Formula, Symmetry, System, Method, Remark, Result
NbRu₂Ti, -, "thin (110)-oriented layer, roughly 9 Å in thickness, outermost Ru sites occupied by Ir", PBE, doubtful, density of states within about 0.2 eV of the Fermi level 0.600 states/eV per atom
Al₂CoNi, Pmma, "(100) facet, film 4.0 angstroms in thickness", PBEsol, -, density of states within about 0.2 eV of the Fermi level 0.789 states/eV per atom
WO₂ (tungsten dioxide), -, "thin (100)-oriented layer, around 10 Å in thickness", PBEsol, -, density of states within about 0.2 eV of the Fermi level 0.377 states/eV per atom
rock-salt YBi, Fm-3m, -, WC, -, density of states within about 0.2 eV of the Fermi level 0.152 states/eV per atom; mean Fermi velocity 7.017 10⁵ m/s